cubic Ni-Ag compound Ni₇Ag (space group Fm-3m, cubic), on the lattice of Pd7Ag | HSE06 (remark: without LO-TO splitting) | highest phonon wavenumber at q = 0 (without LO–TO splitting) 169 cm⁻¹
rhombohedral Sn₂SeS₃ (space group R-3m, rhombohedral) | PBEsol | V/N 24.0 A^3/atom